DFT results

a free-standing (010) film of 6 cation layers cut from polar orthorhombic (Pca21) HfO2, polar axis c, with 1 HCl taken up on each face per 26 Å² cell | PBEsol on r²SCAN+rVV10 geometries (remark: not checked against measurements; the bare film is only metastable) | average adsorption energy E_ads per HCl molecule, referenced to the clean slab (negative if favourable) -1.939 eV
transition state of the gas-phase protolysis MoH2(EtCp)2 + HCl → MoH2(EtCp)Cl + EtCpH, singlet path; EtCpH: 1-ethylcyclopentadiene | ωB97X-D3(BJ) | imaginary frequency magnitude 322 cm-1 | total Hirshfeld charge of the reactant 1 fragment 0.52 e
α-AlF3(01-12) at its sixfold site, reaction AlCl* + F* + HCl(g) → AlCl2* + HF(g) at a top Al atom (originally bonded to 6 F), 1.92 nm² cell | ωB97M-V//r²SCAN+rVV10 (remark: not checked against measurements; a state may be metastable) | ligand-uptake reaction energy 0.85 eV
ceria (CeO2) in Fm-3m, Ce-site Li | r²SCAN with HSE06 band edges (remark: such peaks were too low in GaN) | E_em (radiative e⁻ capture, initial charge 0) 1.17 eV